Within DFT-r2SCAN, Zn2CuGe [P63/mmc] is found to have an enthalpy of formation of 0.15 eV atom⁻¹. InCaI3 [R3m] was studied in vdW-DF3-opt1, where its enthalpy of formation equals -1.40 eV atom⁻¹. Within rev-vdW-DF2, Sn3HfS5Te3 [P3m1] is found to have an enthalpy of formation of -0.55 eV atom⁻¹. Sc3Pt [Cmcm] was studied in DFT-PBEsol, where its enthalpy of formation equals -0.66 eV atom⁻¹.